Simulation summary

Compound  Symmetry  Functional  Remark  Magnetic moment per atom [μB/atom]
KPdVO4  P-1  r2SCAN+rVV10  -  0.0
RbY3F10  Fm-3m  r²SCAN  -  0.0
Gd2Fe2I  P63/mmc  r²SCAN  the magnetic order is undecided  2.3
Ti3O4  C2/m  r2SCAN+U  -  0.0
Ni4OF6  P4/mbm  r2SCAN+U  -  0.0
K3BiO3  I-43m  BEEF-vdW  -  0.0
LiMgCd3Zn3InS9  Pm  r2SCAN+rVV10  -  0.0
Li2HgSiSe4  P21  r2SCAN+rVV10  -  0.0